Calculated properties

Crystal  Space group  Case  Theory  Remark  Top optical phonon [cm⁻¹]
Hf₂PtS₅Se  P3m1  -  HSE06+D3(BJ)  without LO-TO splitting  357
TaAlAg₄  F4̄3m  -  MACE-MPA-0 (machine-learned potential)  without LO-TO splitting  283
methane  I4̄3m  -  r2SCAN+D3(BJ)  without LO-TO splitting  3151
Fr2K3I2Br3  C2/m  -  r²SCAN  without LO-TO splitting  149
MoZn₂Al  P4/mmm  +1.5% shear, axes [100] and [001]  r²SCAN  without LO-TO splitting  341
Ag2CdSiSSe3  Cm  -  LDA  without LO-TO splitting  472
Na₂LiTaS₄  P4̄2m  uniaxially strained by -2% along [100]  PET-OMat-S+D3(BJ) (machine-learned potential)  without LO-TO splitting  469
SnGeSe₄  C2  uniaxially strained by -1% along [100]  PET-OMat-S (machine-learned potential)  without LO-TO splitting  269